First-principles data

- PbSiSb2 (space group No. 160): HSE06 calculated E_gap 0.0 eV